First-principles data

diffusion of the pair of substitutional Ta and a vacancy on Si sites along the (114)[1-10] symmetric tilt grain boundary in C11b MoSi2 was studied in RPBE (remark: not checked against measurements; may be too low, as the bulk's cell is small), where its defect formation energy at the boundary minus that of the same defect in bulk MoSi2 equals -3.69 eV.